compound, space group, functional, remark, result
La8SbAs4S3, R-3m, MACE-MPA-0 (machine-learned potential), -, Voigt–Reuss–Hill shear modulus 38.75 GPa; modulus of elasticity (Hill average) 97.44 GPa; c11 116.6 GPa; c12 36.76 GPa; c13 48.60 GPa; c33 100.9 GPa
Pb3SSe2, C2/c, SevenNet-l3i5 (machine-learned potential), -, Voigt–Reuss–Hill shear modulus 22.09 GPa; modulus of elasticity (Hill average) 57.39 GPa; νH 0.299; longitudinal wave velocity of the polycrystalline aggregate 3.157 km/s; vt (polycrystal) 1.691 km/s; Debye characteristic temperature from elastic data 182.8 K
BaSrBiCl, Cm, PET-MAD-S 1.6 (machine-learned potential), -, Voigt–Reuss–Hill shear modulus 11.67 GPa; modulus of elasticity (Hill average) 29.63 GPa; νH 0.270; longitudinal wave velocity of the polycrystalline aggregate 2.714 km/s; vt (polycrystal) 1.524 km/s; Debye characteristic temperature from elastic data 149.2 K
ZnCuS2, P-4m2, DFT (PBEsol), -, Voigt–Reuss–Hill shear modulus 24.14 GPa; modulus of elasticity (Hill average) 66.22 GPa; νH 0.371; longitudinal wave velocity of the polycrystalline aggregate 5.153 km/s; vt (polycrystal) 2.330 km/s; Debye characteristic temperature from elastic data 298.3 K
In2Cd3Rh6Mn, Cmmm, PET-OMat-S (machine-learned potential), -, "Voigt–Reuss–Hill shear modulus 54.82 GPa; modulus of elasticity (Hill average) 145.2 GPa; maximum phonon frequency at Γ (simulation cell) 210.7 cm^-1; E_mix (ref. MnRh6In5 and MnRh6Cd5, both Cmmm) -5.551 meV/atom; νH 0.324; longitudinal wave velocity of the polycrystalline aggregate 4.490 km/s"
La2FeAlC, P4/mmm, hybrid DFT (HSE06), doubtful, Voigt–Reuss–Hill shear modulus 41.13 GPa; modulus of elasticity (Hill average) 103.4 GPa; c11 142.7 GPa; c12 26.26 GPa; c13 36.82 GPa; c33 153.6 GPa
Ni8Pd6PtFe, Cmmm, SevenNet-l3i5 (machine-learned potential), -, "Voigt–Reuss–Hill shear modulus 57.30 GPa; modulus of elasticity (Hill average) 155.2 GPa; maximum phonon frequency at Γ (simulation cell) 242.8 cm^-1; E_mix (ref. PtPd3Ni4 and FePd3Ni4, both I4/mmm) 3.720 meV/atom; νH 0.354; longitudinal wave velocity of the polycrystalline aggregate 4.854 km/s"
Ni2Pd3Ru, P2/m, SevenNet-l3i5 (machine-learned potential), -, Voigt–Reuss–Hill shear modulus 65.65 GPa; modulus of elasticity (Hill average) 176.4 GPa; νH 0.344; longitudinal wave velocity of the polycrystalline aggregate 5.071 km/s; vt (polycrystal) 2.474 km/s; Debye characteristic temperature from elastic data 344.4 K
ordered AlP0.25As0.75, P3m1, PET-OMat-S (machine-learned potential), -, Voigt–Reuss–Hill shear modulus 41.31 GPa; modulus of elasticity (Hill average) 103.2 GPa; c11 128.3 GPa; c12 44.85 GPa; c13 31.21 GPa; c33 145.2 GPa
Mo4W3Ta, P2/m, PET-OMat-S (machine-learned potential), -, Voigt–Reuss–Hill shear modulus 115.3 GPa; modulus of elasticity (Hill average) 301.6 GPa; maximum phonon frequency at Γ (simulation cell) 251.0 cm^-1; νH 0.307; longitudinal wave velocity of the polycrystalline aggregate 5.385 km/s; vt (polycrystal) 2.840 km/s
Tl2Zn3Se6, R3, DFT (r2SCAN), -, Voigt–Reuss–Hill shear modulus 20.38 GPa; modulus of elasticity (Hill average) 52.60 GPa; c11 74.90 GPa; c12 33.40 GPa; c13 19.16 GPa; c33 84.28 GPa
Al2Si2SO5, Cm, SevenNet-l3i5 (machine-learned potential), -, "Voigt–Reuss–Hill shear modulus 62.08 GPa; modulus of elasticity (Hill average) 154.8 GPa; maximum phonon frequency at Γ (simulation cell) 760.3 cm^-1; E_mix (ref. AlSiO3 and AlSiS3, both P-31m) 61.35 meV/atom; νH 0.247; longitudinal wave velocity of the polycrystalline aggregate 7.808 km/s"
Sn3CdTe4, Pm-3m, DFT (PBEsol), -, "Voigt–Reuss–Hill shear modulus 26.96 GPa; modulus of elasticity (Hill average) 68.50 GPa; E_mix (ref. SnTe and CdTe, both Fm-3m) -4.120 meV/atom; νH 0.270; longitudinal wave velocity of the polycrystalline aggregate 3.552 km/s; vt (polycrystal) 1.993 km/s"
chalcopyrite SnZnSb2, -, DFT (LDA), -, Voigt–Reuss–Hill shear modulus 26.91 GPa; modulus of elasticity (Hill average) 68.55 GPa; c11 75.46 GPa; c12 38.78 GPa; c13 37.55 GPa; c33 75.91 GPa
NiMo2Ti3, P4/mmm, EAM (force field), -, Voigt–Reuss–Hill shear modulus 68.51 GPa; modulus of elasticity (Hill average) 178.6 GPa; c11 224.4 GPa; c12 120.2 GPa; c13 121.6 GPa; c33 190.1 GPa
Cu3Ag5, Pmm2, MACE-MPA-0 (machine-learned potential), -, Voigt–Reuss–Hill shear modulus 28.51 GPa; modulus of elasticity (Hill average) 77.61 GPa; νH 0.361; longitudinal wave velocity of the polycrystalline aggregate 3.704 km/s; vt (polycrystal) 1.728 km/s; Debye characteristic temperature from elastic data 230.5 K